Crystal	Symmetry	Functional	CIELAB lightness L*	CIE a*	CIELAB b*	Colour coordinate C* (CIELAB)
Sc4ZrIn5	P4/mmm	r²SCAN	75	1	-1	2
Ni2FeAl	I4/mmm	r²SCAN	78	-3	-6	6
Co7Rh	P-6m2	r²SCAN	86	-2	0.00	2
Y6In2ON	Fm-3m	r²SCAN	79	5	1	5
Mg4Ag2ZnGa2	P-1	r²SCAN	90	-1	-1	2
BaNiRhCu	R3m	r²SCAN	79	0.00	1	1
Sc8Au2C3N3	P-3m1	r²SCAN	75	-1	16	16
Hf5Ru6Sb	Immm	r²SCAN	75	0.00	1	1
LiPt2CdGa2	P-3m1	r²SCAN	90	-4	12	13
V2CuAu	P4mm	r²SCAN	81	0.00	0.00	0.00
ErNi2B2C	I4/mmm	r²SCAN	76	4	-1	4
YAu2Al3	P6/mmm	r²SCAN	81	1	-2	3
Sr2Pd3AgGa4	P-4m2	r²SCAN	88	-2	7	7
Zr2Rh5Sb	Pbam	r²SCAN	79	0.00	1	1
PdCu2Al4	I4/mmm	r²SCAN	83	-2	-1	3
Zn2In3	P6_3/mmc	r²SCAN	94	-1	0.00	1